Calculated properties

[LDA] NaGeP [P3m1]: energy of formation = -0.29 eV per atom